Relaxed structures from a DFT study of these cases:
- an O vacancy with added NH near the interface of orthorhombic Hf0.5Zr0.5O2(100) on amorphous Al2O3
- an O vacancy near the interface of orthorhombic Hf0.5Zr0.5O2(100) on amorphous Al2O3

They can include metastable forms and reference structures, such as a clean host or a free molecule. Learned potentials proposed many of the starting structures, and made any amorphous part.

A periodic cell (Al54HHf25NO180Zr25, charge +6), relaxed in r2SCAN:
286
Lattice="11.3069 0 0 0.0483 11.343 0 0 0 24.4208" pbc="T T T"
O 6.187 1.598 0.093
O 7.079 3.996 0.078
O 3.609 8.171 0.102
O 7.547 8.67 0.073
O 4.479 10.758 0.088
O 1.365 3.41 0.163
O 4.652 4.5 0.196
O 8.674 6.122 0.172
O 8.898 2.167 0.436
O 10.068 10.1 0.36
O 11.109 6.463 0.46
O 1.792 10.975 0.497
Zr 6.395 11.114 0.961
Zr 1.887 1.645 1.132
Zr 4.135 6.404 1.06
Zr 8.845 4.23 1.162
Zr 11.061 8.393 1.257
Hf 1.06 5.047 1.431
Hf 9.846 0.628 1.526
Hf 5.506 3.035 1.454
Hf 7.519 7.232 1.5
Hf 3.236 9.736 1.45
O 3.766 1.824 1.796
O 1.528 8.606 2.046
O 8.157 10.94 1.952
O 10.63 4.042 2.061
O 5.889 6.196 2.228
O 9.417 7.914 2.4
O 0.379 1.136 2.487
O 2.777 5.64 2.517
O 5.065 10.222 2.471
O 7.28 3.412 2.564
O 6.042 1.22 2.69
O 3.839 8.001 2.712
O 1.606 3.395 2.772
O 8.335 5.675 2.77
O 10.57 10.243 2.808
O 0.343 6.412 3.063
O 7.071 8.552 3.073
O 2.617 10.957 3.095
O 9.36 1.774 3.185
O 4.853 3.946 3.207
Zr 4.318 0.653 3.706
Zr 8.778 9.676 3.682
Zr 11.117 2.894 3.773
Zr 2.087 7.432 3.763
Zr 6.562 5.128 3.85
Hf 9.852 6.374 4.047
Hf 7.529 1.857 4.061
Hf 3.047 4.091 4.096
Hf 5.298 8.671 4.059
Hf 0.779 10.914 4.062
O 3.144 2.033 4.62
O 0.919 8.876 4.619
O 7.684 11.131 4.599
O 9.973 4.35 4.653
O 5.427 6.628 4.693
O 0.119 1.288 5.122
O 2.385 5.832 5.117
O 9.184 8.102 5.064
O 4.653 10.403 5.108
O 6.903 3.545 5.198
O 5.776 1.315 5.372
O 1.268 3.565 5.39
O 8.062 5.839 5.367
O 3.519 8.141 5.354
O 10.319 10.392 5.38
O 8.822 2.049 5.808
O 4.312 4.299 5.837
O 11.107 6.586 5.783
O 6.599 8.872 5.766
O 2.049 11.095 5.819
Zr 10.979 8.652 6.333
Zr 6.487 10.91 6.348
Zr 1.927 1.801 6.375
Zr 8.714 4.098 6.387
Zr 4.196 6.377 6.366
Hf 9.961 0.638 6.676
Hf 5.466 2.888 6.728
Hf 0.933 5.163 6.68
Hf 7.729 7.439 6.659
Hf 3.232 9.719 6.687
O 3.763 1.719 7.289
O 10.547 4.035 7.31
O 6.045 6.297 7.258
O 1.501 8.614 7.276
O 8.302 10.849 7.267
O 0.422 1.129 7.737
O 2.694 5.676 7.708
O 9.495 7.965 7.728
O 7.235 3.429 7.796
O 5.016 10.219 7.773
O 1.589 3.394 8.018
O 8.407 5.692 7.993
O 3.87 7.966 7.965
O 10.64 10.213 7.986
O 6.12 1.178 8.078
O 0.344 6.318 8.448
O 7.139 8.564 8.397
O 9.373 1.81 8.464
O 4.876 4.032 8.475
O 2.662 10.825 8.507
Zr 2.071 7.441 8.939
Zr 4.353 0.593 9.013
Zr 11.072 2.899 9.002
Zr 6.57 5.198 8.984
Zr 8.848 9.719 8.972
Hf 3.047 4.09 9.279
Hf 9.838 6.435 9.287
Hf 5.34 8.627 9.299
Hf 0.783 10.86 9.254
Hf 7.577 1.925 9.388
O 3.294 2.058 9.936
O 5.356 6.612 9.857
O 0.883 8.844 9.93
O 7.791 11.222 9.908
O 10.101 4.437 10.05
O 2.39 5.802 10.229
O 0.185 1.235 10.309
O 6.942 3.636 10.425
O 9.241 8.154 10.391
O 4.738 10.356 10.508
O 8.058 5.901 10.559
O 3.45 8.144 10.627
O 10.323 10.474 10.634
O 1.322 3.52 10.66
O 5.851 1.33 10.873
O 6.765 8.88 10.917
O 8.946 2.127 11.118
O 4.326 4.364 11.178
O 11.021 6.701 11.197
O 2.061 10.964 11.198
Zr 1.921 1.652 11.458
Zr 4.041 6.378 11.581
Zr 10.996 8.77 11.589
Zr 6.706 10.792 11.556
Zr 8.676 4.169 11.674
Hf 0.762 5.146 11.74
Hf 7.797 7.377 11.875
Hf 5.331 2.922 12.045
Hf 3.323 9.634 12.014
Hf 10.096 0.767 12.059
O 5.914 6.795 12.423
O 3.518 1.99 12.677
O 10.568 4.168 12.7
O 2.285 5.916 12.728
O 8.49 10.919 12.687
O 1.419 8.601 12.809
O 0.489 1.676 12.919
O 7.112 3.195 12.966
O 8.268 5.72 13.135
O 9.306 8.19 13.225
O 3.794 7.802 13.329
O 10.919 10.343 13.261
O 5.795 0.015 13.432
N 5.271 10.003 13.389
O 6.405 9.117 13.508
O 9.532 1.988 13.871
O 2.872 10.472 13.921
Al 11.053 3.001 14.009
Al 5.447 7.566 14.016
Al 9.277 9.891 14.02
Al 2.093 7.143 14.066
Al 3.008 2.789 14.184
O 4.471 3.737 14.175
Al 1.171 9.844 14.226
O 1.494 3.688 14.277
Al 7.989 2.627 14.359
O 0.289 6.42 14.518
H 2.792 0.608 14.559
Al 7.665 5.59 14.798
O 5.919 6.003 14.831
Al 10.074 7.316 14.75
Al 6.576 0.011 15.051
O 2.683 1.376 15.197
Al 4.133 9.882 15.158
Al 4.435 5.094 15.258
O 2.798 5.859 15.304
O 1.808 8.433 15.303
O 8.09 10.408 15.299
O 7.062 1.615 15.395
O 8.095 4.02 15.435
O 10.268 8.966 15.411
Al 0.981 5.002 15.468
O 10.785 3.931 15.624
O 5.088 8.362 15.589
O 0.768 10.906 15.638
O 8.789 6.611 15.722
O 5.184 11.121 15.956
Al 1.849 0.578 16.585
O 3.105 10.123 16.649
Al 9.375 3.911 16.701
Al 11.096 9.889 16.666
O 4.398 4.78 16.991
Al 2.291 8.606 17.013
Al 7.381 1.878 17.129
Al 6.029 8.055 17.111
Al 8.309 10.174 17.058
O 9.135 2.213 17.23
O 1.24 5.22 17.259
O 6.596 6.372 17.445
O 7.794 8.548 17.385
O 9.892 10.799 17.526
Al 2.968 5.643 17.601
Al 4.424 11.008 17.618
O 7.322 0.188 17.729
O 0.601 1.275 17.683
Al 8.518 6.827 17.707
O 6.488 3.139 17.768
O 3.192 7.368 17.812
O 2.991 0.84 17.914
Al 5.937 4.75 17.909
O 0.806 9.119 17.86
O 8.966 5.028 17.992
O 5.281 9.372 17.986
Al 10.226 1.142 18.181
O 10.338 7.117 18.242
Al 0.241 5.838 18.603
O 5.138 0.231 19.117
Al 1.719 1.134 19.188
Al 0.066 8.302 19.318
O 3.166 5.354 19.382
Al 6.977 0.076 19.497
O 1.247 6.974 19.498
O 10.231 2.103 19.709
O 1.696 2.871 19.739
O 5.902 4.86 19.665
O 7.992 6.771 19.693
Al 5.029 9.201 19.699
O 10.858 4.729 19.775
Al 3.091 7.239 19.835
Al 9.065 5.12 19.94
O 5.025 7.455 19.899
O 3.248 9.194 19.895
O 8.805 0.146 20.023
O 0.562 11.204 19.953
O 9.84 8.891 20.104
O 6.857 1.622 20.347
O 8.156 3.687 20.343
Al 3.083 3.872 20.288
Al 6.316 6.396 20.33
O 4.476 2.82 20.368
Al 0.095 3.194 20.401
O 6.481 9.991 20.413
O 2.781 0.548 20.535
Al 4.458 1.076 20.491
Al 6.295 3.337 20.531
Al 8.646 1.94 20.618
Al 10.291 10.579 20.643
Al 2.059 10.252 20.752
O 0.82 8.947 20.955
Al 8.907 7.692 21.076
O 9.327 5.998 21.56
O 3.036 7.171 21.816
O 4.995 0.309 22.006
O 2.526 4.291 21.962
O 7.774 8.669 22.02
O 0.217 2.756 22.107
O 6.428 6.226 22.072
Al 6.289 10.348 22.154
O 6.276 3.491 22.316
O 8.763 2.044 22.38
O 0.456 6.352 22.427
Al 0.276 8.115 22.387
O 2.758 10.093 22.436
O 10.314 10.572 22.395
O 5.308 8.893 22.544
Al 2.122 5.894 22.635
Al 3.6 8.559 22.799
Al 1.783 2.98 22.921
O 9.872 8.001 22.9
Al 3.612 0.142 23.127
Al 6.597 7.765 23.091
Al 10.067 5.982 23.278
O 2.713 1.603 23.409
Al 10.195 2.469 23.39
Al 6.037 4.97 23.394
Al 8.856 9.599 23.394
O 7.445 10.873 23.392
Al 7.359 2.472 23.456
O 10.011 4.213 23.766
O 0.781 8.932 23.829
Al 0.243 10.705 23.8
O 11.125 1.117 24.24
O 5.942 6.675 24.333
O 2.368 5.842 24.381

A periodic cell (Al54HHf25NO180Zr25, charge +4), relaxed in HSE06:
286
Lattice="11.3069 0 0 0.0483 11.343 0 0 0 24.4208" pbc="T T T"
O 6.216 1.574 0.113
O 7.095 3.955 0.104
O 3.618 8.173 0.105
O 7.493 8.697 0.099
O 4.482 10.76 0.084
O 1.377 3.391 0.182
O 4.689 4.483 0.227
O 8.612 6.114 0.151
O 8.928 2.184 0.441
O 10.06 10.085 0.371
O 11.119 6.461 0.511
O 1.793 10.993 0.52
Zr 6.406 11.08 0.918
Zr 4.134 6.374 1.034
Zr 1.898 1.632 1.133
Zr 8.859 4.269 1.128
Zr 11.081 8.325 1.203
Hf 1.06 5.066 1.404
Hf 3.224 9.728 1.437
Hf 9.849 0.625 1.526
Hf 5.531 3.029 1.452
Hf 7.527 7.22 1.477
O 3.765 1.818 1.818
O 8.145 10.958 1.958
O 10.625 4.054 2.08
O 1.512 8.613 2.063
O 5.899 6.211 2.24
O 9.428 7.932 2.403
O 0.386 1.154 2.487
O 2.775 5.651 2.518
O 5.056 10.221 2.459
O 7.288 3.421 2.583
O 6.04 1.218 2.712
O 3.828 8.005 2.718
O 1.604 3.404 2.784
O 8.343 5.678 2.778
O 10.542 10.295 2.838
O 0.358 6.416 3.093
O 7.077 8.563 3.077
O 2.622 10.963 3.101
O 9.369 1.781 3.194
O 4.864 3.959 3.209
Zr 4.316 0.65 3.682
Zr 2.084 7.436 3.746
Zr 8.767 9.674 3.65
Zr 11.114 2.907 3.75
Zr 6.566 5.132 3.825
Hf 9.856 6.386 4.034
Hf 5.299 8.665 4.036
Hf 7.532 1.86 4.053
Hf 3.05 4.097 4.081
Hf 0.775 10.918 4.055
O 3.167 2.039 4.632
O 0.936 8.885 4.639
O 7.71 11.132 4.619
O 9.994 4.361 4.677
O 5.441 6.63 4.711
O 0.131 1.301 5.119
O 2.396 5.84 5.116
O 9.194 8.118 5.064
O 4.666 10.403 5.096
O 6.91 3.555 5.204
O 5.793 1.311 5.389
O 1.279 3.57 5.391
O 8.068 5.844 5.367
O 3.526 8.139 5.355
O 10.347 10.398 5.406
O 8.832 2.07 5.815
O 4.318 4.312 5.844
O 11.11 6.606 5.793
O 6.603 8.882 5.765
O 2.064 11.117 5.821
Zr 4.202 6.377 6.348
Zr 10.985 8.656 6.322
Zr 6.496 10.902 6.325
Zr 1.932 1.808 6.351
Zr 8.718 4.104 6.369
Hf 7.73 7.444 6.646
Hf 9.966 0.647 6.668
Hf 5.473 2.892 6.721
Hf 0.934 5.171 6.666
Hf 3.235 9.721 6.667
O 3.755 1.744 7.301
O 10.542 4.056 7.327
O 6.041 6.32 7.275
O 1.497 8.638 7.291
O 8.296 10.874 7.282
O 0.423 1.147 7.733
O 2.691 5.693 7.7
O 9.493 7.982 7.727
O 7.239 3.443 7.797
O 5.013 10.234 7.76
O 1.587 3.407 8.012
O 8.402 5.706 7.991
O 3.865 7.977 7.964
O 10.632 10.227 7.994
O 6.106 1.197 8.1
O 0.352 6.341 8.449
O 7.146 8.589 8.391
O 9.381 1.829 8.472
O 4.887 4.052 8.476
O 2.665 10.842 8.498
Zr 2.072 7.451 8.925
Zr 4.337 0.597 8.988
Zr 11.076 2.907 8.984
Zr 6.573 5.206 8.971
Zr 8.844 9.73 8.958
Hf 0.784 10.865 9.247
Hf 3.052 4.097 9.263
Hf 9.838 6.45 9.276
Hf 5.342 8.634 9.288
Hf 7.579 1.93 9.389
O 3.317 2.068 9.947
O 5.371 6.62 9.863
O 0.901 8.857 9.94
O 7.803 11.227 9.922
O 10.132 4.456 10.063
O 2.406 5.813 10.212
O 0.2 1.246 10.301
O 6.958 3.651 10.42
O 9.241 8.172 10.386
O 4.75 10.372 10.494
O 1.336 3.525 10.642
O 8.071 5.909 10.553
O 3.464 8.153 10.622
O 10.343 10.482 10.631
O 5.88 1.34 10.91
O 6.758 8.889 10.912
O 8.957 2.149 11.117
O 4.332 4.379 11.186
O 11.023 6.726 11.18
O 2.087 10.99 11.197
Zr 1.928 1.665 11.444
Zr 4.039 6.388 11.57
Zr 10.997 8.78 11.578
Zr 6.701 10.794 11.552
Zr 8.678 4.179 11.663
Hf 0.749 5.155 11.7
Hf 7.781 7.383 11.871
Hf 3.329 9.639 12.017
Hf 10.101 0.775 12.051
Hf 5.331 2.935 12.052
O 5.903 6.783 12.423
O 3.51 2.008 12.678
O 10.57 4.189 12.693
O 2.264 5.931 12.696
O 8.495 10.922 12.677
O 1.415 8.611 12.801
O 0.493 1.698 12.895
O 7.119 3.21 12.964
O 8.257 5.72 13.125
O 9.309 8.191 13.206
O 10.919 10.347 13.249
O 3.79 7.794 13.317
N 5.282 9.988 13.381
O 5.86 11.31 13.437
O 6.393 9.094 13.504
O 9.545 1.998 13.853
O 2.868 10.466 13.921
Al 11.057 3.019 13.998
Al 5.441 7.559 14.017
Al 9.279 9.887 14.006
Al 2.086 7.136 14.056
Al 2.996 2.787 14.191
O 4.461 3.726 14.202
Al 1.169 9.831 14.23
Al 8.004 2.632 14.348
O 1.491 3.691 14.28
O 0.281 6.42 14.519
H 2.76 0.604 14.582
Al 10.066 7.314 14.74
Al 7.666 5.583 14.798
O 5.913 5.99 14.831
Al 6.58 -0.001 15.061
O 2.638 1.377 15.2
Al 4.133 9.874 15.155
Al 4.421 5.095 15.272
O 2.787 5.854 15.27
O 1.806 8.424 15.299
O 8.088 10.385 15.287
O 7.088 1.602 15.371
O 8.126 4.015 15.425
O 10.28 8.963 15.383
Al 0.981 5.008 15.468
O 10.793 3.921 15.627
O 5.085 8.353 15.59
O 0.759 10.894 15.636
O 8.777 6.623 15.702
O 5.172 11.125 15.942
Al 1.787 0.593 16.599
O 3.11 10.104 16.64
Al 9.388 3.891 16.723
Al 11.092 9.87 16.663
O 4.373 4.799 17.005
Al 2.291 8.599 17.015
Al 8.301 10.157 17.048
Al 7.386 1.886 17.111
Al 6.013 8.052 17.124
O 9.133 2.202 17.277
O 1.236 5.235 17.259
O 7.776 8.539 17.381
O 6.589 6.37 17.451
O 9.879 10.76 17.509
Al 4.403 11.02 17.61
O 7.319 0.186 17.686
O 0.541 1.235 17.722
O 6.478 3.164 17.676
Al 2.953 5.645 17.65
Al 8.512 6.826 17.741
O 3.198 7.365 17.808
O 2.941 0.826 17.9
Al 5.926 4.753 17.916
O 0.808 9.117 17.858
O 9.005 5.044 17.982
O 5.269 9.384 17.988
O 10.333 7.148 18.241
Al 10.163 1.08 18.294
Al 0.216 5.857 18.598
O 5.145 0.33 19.044
Al 1.694 1.128 19.2
Al 0.064 8.309 19.338
O 3.163 5.353 19.411
Al 6.949 0.108 19.451
O 1.25 6.983 19.475
O 5.903 4.846 19.669
O 7.998 6.768 19.704
Al 5.043 9.182 19.704
O 10.268 2.144 19.753
O 1.713 2.871 19.752
O 10.87 4.752 19.786
O 8.881 0.201 19.895
Al 3.086 7.244 19.862
O 5.036 7.439 19.887
O 3.261 9.184 19.903
Al 9.07 5.13 19.988
O 0.562 11.193 19.976
O 9.838 8.888 20.137
O 6.891 1.623 20.346
O 8.154 3.697 20.326
Al 3.099 3.867 20.318
Al 6.328 6.382 20.342
O 4.491 2.819 20.399
Al 0.124 3.231 20.429
O 6.481 10.021 20.352
O 2.791 0.535 20.513
Al 4.468 1.071 20.474
Al 8.668 1.99 20.619
Al 6.324 3.342 20.572
Al 10.293 10.572 20.659
Al 2.069 10.242 20.764
O 0.827 8.939 20.97
Al 8.913 7.696 21.157
O 9.323 5.998 21.576
O 3.037 7.175 21.819
O 5.018 0.281 21.973
O 2.529 4.296 21.976
O 7.74 8.694 22.04
O 0.24 2.775 22.129
O 6.422 6.217 22.08
Al 6.339 10.294 22.108
O 6.296 3.481 22.347
O 8.784 2.044 22.385
O 0.466 6.364 22.442
Al 0.269 8.121 22.419
O 2.773 10.106 22.434
O 10.296 10.566 22.402
O 5.293 8.884 22.509
Al 2.119 5.906 22.658
Al 3.593 8.566 22.807
Al 1.804 2.984 22.943
O 9.865 7.993 22.907
Al 3.647 0.144 23.108
Al 6.578 7.762 23.093
Al 10.061 6.008 23.298
O 2.738 1.601 23.41
Al 10.207 2.479 23.404
Al 6.065 4.957 23.426
Al 8.838 9.579 23.405
O 7.439 10.875 23.384
Al 7.381 2.458 23.468
O 10.035 4.229 23.785
O 0.806 8.948 23.838
Al 0.234 10.687 23.817
O 11.129 1.105 24.24
O 5.918 6.675 24.331
O 2.407 5.831 24.383

A periodic cell (Al54HHf25NO180Zr25, charge +3, net moment 1 μB), relaxed in HSE06:
286
Lattice="11.3069 0 0 0.0483 11.343 0 0 0 24.4208" pbc="T T T"
O 6.218 1.584 0.116
O 7.101 3.965 0.1
O 3.616 8.178 0.109
O 7.499 8.704 0.108
O 4.486 10.765 0.091
O 1.383 3.401 0.183
O 4.693 4.492 0.234
O 8.618 6.121 0.16
O 8.937 2.19 0.449
O 10.062 10.092 0.371
O 11.125 6.471 0.514
O 1.806 11.002 0.513
Zr 6.41 11.091 0.934
Zr 4.138 6.382 1.044
Zr 1.905 1.643 1.137
Zr 8.863 4.272 1.138
Zr 11.088 8.336 1.211
Hf 1.065 5.074 1.411
Hf 3.234 9.733 1.449
Hf 9.854 0.63 1.533
Hf 5.535 3.036 1.461
Hf 7.536 7.225 1.49
O 3.772 1.825 1.817
O 8.152 10.963 1.962
O 10.634 4.054 2.08
O 1.522 8.613 2.065
O 5.909 6.211 2.247
O 9.438 7.934 2.409
O 0.396 1.155 2.487
O 2.784 5.653 2.521
O 5.069 10.221 2.463
O 7.296 3.422 2.585
O 6.046 1.221 2.716
O 3.839 8.007 2.724
O 1.612 3.408 2.787
O 8.351 5.68 2.784
O 10.554 10.294 2.837
O 0.369 6.413 3.097
O 7.09 8.563 3.092
O 2.632 10.963 3.103
O 9.378 1.782 3.2
O 4.872 3.961 3.216
Zr 4.329 0.646 3.7
Zr 8.786 9.673 3.671
Zr 11.127 2.905 3.76
Zr 6.577 5.133 3.84
Zr 2.096 7.432 3.76
Hf 9.867 6.381 4.047
Hf 7.541 1.857 4.066
Hf 3.06 4.093 4.095
Hf 5.313 8.658 4.055
Hf 0.786 10.915 4.064
O 3.176 2.035 4.632
O 0.946 8.879 4.639
O 7.718 11.127 4.624
O 10 4.354 4.675
O 5.449 6.625 4.718
O 0.14 1.295 5.119
O 2.406 5.836 5.123
O 9.205 8.112 5.073
O 4.68 10.398 5.1
O 6.921 3.552 5.209
O 5.805 1.307 5.392
O 1.294 3.561 5.399
O 8.081 5.842 5.373
O 3.542 8.131 5.362
O 10.356 10.388 5.4
O 8.838 2.058 5.821
O 4.331 4.306 5.848
O 11.12 6.594 5.794
O 6.613 8.873 5.787
O 2.076 11.109 5.819
Zr 10.999 8.646 6.336
Zr 6.507 10.899 6.349
Zr 1.943 1.8 6.367
Zr 8.73 4.099 6.384
Zr 4.215 6.369 6.371
Hf 9.974 0.635 6.675
Hf 5.486 2.888 6.738
Hf 0.942 5.16 6.687
Hf 7.743 7.433 6.674
Hf 3.245 9.71 6.684
O 3.769 1.737 7.299
O 10.555 4.025 7.318
O 6.058 6.302 7.278
O 1.514 8.611 7.282
O 8.314 10.849 7.287
O 0.435 1.136 7.729
O 2.707 5.677 7.711
O 9.512 7.97 7.742
O 7.261 3.426 7.806
O 5.025 10.222 7.76
O 1.595 3.397 8.03
O 8.419 5.695 7.987
O 3.871 7.968 7.975
O 10.661 10.211 7.978
O 6.119 1.179 8.092
O 0.356 6.318 8.442
O 7.167 8.563 8.436
O 9.395 1.79 8.477
O 4.899 4.032 8.483
O 2.675 10.84 8.486
Zr 4.349 0.59 9.002
Zr 11.088 2.883 9.002
Zr 6.604 5.186 8.997
Zr 2.073 7.434 8.95
Zr 8.892 9.702 8.977
Hf 3.066 4.091 9.285
Hf 9.849 6.411 9.315
Hf 5.356 8.607 9.307
Hf 0.8 10.856 9.255
Hf 7.602 1.891 9.401
O 5.373 6.591 9.839
O 3.302 2.055 9.948
O 0.926 8.859 9.925
O 7.766 11.171 9.911
O 10.086 4.386 10.03
O 2.41 5.801 10.232
O 0.211 1.227 10.309
O 6.944 3.599 10.424
O 9.248 8.134 10.406
O 4.764 10.351 10.466
O 8.076 5.847 10.557
O 3.493 8.14 10.625
O 10.308 10.462 10.591
O 1.339 3.529 10.675
O 5.841 1.312 10.873
O 6.705 8.849 11.021
O 8.926 2.051 11.148
O 11.102 6.675 11.138
O 4.332 4.361 11.178
O 2.122 10.992 11.169
Zr 1.911 1.656 11.46
Zr 6.677 10.783 11.535
Zr 4.096 6.389 11.584
Zr 11.014 8.781 11.607
Zr 8.688 4.124 11.659
Hf 0.824 5.161 11.775
Hf 5.335 2.915 12.028
Hf 7.835 7.358 11.957
Hf 3.33 9.633 12.012
Hf 10.093 0.656 12.153
O 5.904 6.7 12.398
O 3.513 2 12.687
O 10.584 4.169 12.673
O 2.375 5.938 12.737
O 8.457 10.735 12.719
O 1.504 8.56 12.772
O 0.478 1.686 12.916
O 7.101 3.166 12.967
O 8.287 5.632 13.124
O 9.602 8.05 13.108
O 11.103 10.352 13.075
O 5.844 0.093 13.443
O 3.908 7.881 13.351
N 5.152 10.29 13.373
O 7.254 8.365 13.739
O 9.52 1.991 13.872
O 2.844 10.475 13.928
Al 11.047 3.013 13.982
Al 5.639 7.601 14
Al 2.154 7.168 14.053
Al 8.683 9.475 14.056
Al 2.997 2.795 14.188
O 1.497 3.719 14.235
O 4.458 3.73 14.222
Al 1.159 9.848 14.172
Al 7.993 2.659 14.368
O 0.34 6.381 14.479
H 2.709 0.617 14.593
Al 10.15 7.285 14.714
Al 7.699 5.621 14.797
O 5.944 5.997 14.854
Al 6.465 0.124 15.149
Al 4.142 9.896 15.139
O 2.57 1.399 15.199
Al 4.455 5.117 15.264
O 2.814 5.882 15.315
O 1.709 8.425 15.281
O 10.079 8.973 15.348
O 7.053 1.689 15.43
O 8.124 4.04 15.444
O 7.861 10.407 15.361
Al 0.998 5.003 15.457
O 5.205 8.455 15.54
O 10.81 3.91 15.622
O 0.713 10.884 15.608
O 8.874 6.582 15.714
O 5.043 11.25 15.959
Al 1.711 0.601 16.583
Al 10.983 9.873 16.58
O 3.098 10.057 16.624
Al 9.4 3.923 16.716
O 4.394 4.83 17.005
Al 2.21 8.608 16.989
Al 6.059 8.092 17.091
Al 8.235 10.204 17.078
Al 7.378 1.95 17.16
O 9.12 2.244 17.299
O 1.224 5.25 17.251
O 7.808 8.555 17.404
O 6.608 6.404 17.454
O 9.827 10.806 17.474
Al 2.952 5.679 17.594
Al 4.336 11.013 17.62
O 7.271 0.246 17.718
O 0.497 1.273 17.714
Al 8.531 6.835 17.732
O 6.455 3.193 17.769
O 3.157 7.401 17.789
O 0.712 9.132 17.801
O 2.868 0.785 17.897
Al 5.925 4.8 17.932
O 8.999 5.05 17.998
O 5.29 9.409 17.966
Al 10.132 1.098 18.297
O 10.325 7.143 18.262
Al 0.225 5.868 18.609
O 5.081 0.308 19.074
Al 1.65 1.139 19.195
Al 0.035 8.335 19.319
O 3.138 5.378 19.376
Al 6.903 0.133 19.469
O 1.238 7.023 19.47
O 1.694 2.887 19.738
O 5.876 4.888 19.689
O 7.989 6.782 19.72
Al 5.031 9.216 19.681
O 10.254 2.155 19.768
O 10.868 4.768 19.797
Al 3.073 7.269 19.834
O 8.859 0.219 19.896
O 5.019 7.473 19.885
O 3.245 9.219 19.877
Al 9.06 5.144 19.988
O 0.532 11.199 19.956
O 9.818 8.905 20.137
O 8.137 3.713 20.327
Al 3.08 3.894 20.293
O 6.865 1.64 20.363
O 4.468 2.837 20.389
Al 0.113 3.243 20.436
Al 6.315 6.421 20.353
O 6.471 10.033 20.361
O 2.745 0.565 20.527
Al 4.424 1.089 20.493
Al 8.649 2.006 20.625
Al 6.303 3.367 20.56
Al 10.271 10.586 20.658
Al 2.054 10.257 20.761
O 0.81 8.961 20.966
Al 8.905 7.703 21.162
O 9.32 6.005 21.584
O 3.027 7.193 21.81
O 4.996 0.292 21.98
O 2.519 4.312 21.962
O 7.734 8.703 22.047
O 0.239 2.783 22.134
O 6.41 6.238 22.09
Al 6.323 10.306 22.117
O 6.28 3.498 22.343
O 8.775 2.06 22.39
O 0.465 6.376 22.442
Al 0.265 8.132 22.415
O 2.77 10.112 22.429
O 10.287 10.582 22.403
O 5.289 8.895 22.526
Al 2.119 5.92 22.657
Al 3.588 8.573 22.811
Al 1.805 2.998 22.942
O 9.863 8.005 22.904
Al 3.633 0.146 23.126
Al 6.576 7.777 23.108
Al 10.061 6.016 23.304
O 2.74 1.616 23.41
Al 10.204 2.486 23.411
Al 6.063 4.971 23.431
Al 8.833 9.588 23.409
O 7.431 10.882 23.387
Al 7.367 2.474 23.462
O 10.038 4.237 23.788
O 0.804 8.958 23.835
Al 0.233 10.695 23.817
O 11.131 1.111 24.241
O 5.922 6.686 24.343
O 2.413 5.838 24.381
